Calculated properties

| Crystal | Space group | System | Functional | Remark | Result |
|---|---|---|---|---|---|
| ordered GeTe0.8S0.2(010) surface | No. 44 | outermost layer GeTe, subsurface GeTe, from the bulk band edges | HSE06 | - | ionization energy 4.41 eV |
| CrSrF4(101) surface | No. 140 | outermost layer F, subsurface Sr, from the bulk band edges | r2SCAN+U | - | ionization energy 3.80 eV |
| cubic diindium trioxide | - | zinc–fluorine defect pair (Zn_{In}–F_{i}) | PBE0 | Zn_In–F_i can rearrange into a lower defect; F_i can rearrange into a lower defect | binding energy (positive if they attract) (Zn_In(-1) + F_i(0) → Zn_In–F_i(-1)) 0.41 eV; binding energy (positive if they attract) (Zn_In(-1) + F_i(-1) → Zn_In–F_i(-2)) -0.29 eV |
| Tl2NiI4Br2 | C2/m | - | r2SCAN+U+rVV10 | - | magnetic moment 0.00 μB per atom |
| MnAg2GeS4(110) surface | No. 82 | outermost layer half a layer of AgMn, subsurface S | r2SCAN | - | surface energy 0.59 J/m² |
| SnZnCuAgTe4 | No. 82 | silver vacancy defect | HSE06 | - | transition level above valence band (0/-1) 0.06 eV; transition level below conduction band (0/-1) 0.38 eV |
| monoclinic zirconium(IV) oxide | No. 14 | magnesium–strontium defect pair (Mg_{Zr}–Sr_{Zr}) | HSE06 | the host may rearrange around Mg_Zr–Sr_Zr(0); the host may rearrange around Sr_Zr(0) | binding energy (positive if they attract) (between neutral defects) 0.92 eV |
| zinc blende gallium(III) antimonide | - | silicon–hydrogen defect pair (Si_{Sb}–H_{i}) | HSE06 | the host may rearrange around H_i(-1) | binding energy (positive if they attract) (Fermi level at the conduction band's bottom) 0.32 eV |
| hexagonal gallium mononitride | - | oxygen–hydrogen defect pair (O_{N}–H_{i}) | r2SCAN | - | metastable transition level above valence band (+2/+1) 2.28 eV; metastable transition level above valence band (+1/0) 0.68 eV |
| h-boron nitride | No. 194 | nitrogen–nitrogen defect pair (N_{B}–N_{B}) | HSE06 | the host may rearrange around N_B–N_B(-1) | net spin moment (charge -1) 1 μB |
| Nb7LaO12 | No. 14 | niobium vacancy defect, site 4e at 0.16 0.13 0.62, in the growth that favours it most | r2SCAN with HSE06 band edges | - | formation energy with Fermi level in mid gap 2.53 eV |
| Ga5As3Se3 | No. 25 | magnesium incorporated on the gallium sublattice, site 2g at 0 0.34 0.01 | r2SCAN+rVV10 with HSE06 band edges | further charges may be stable | unpaired electrons (charge 0) 1; unpaired electrons (charge -1) 0.00 |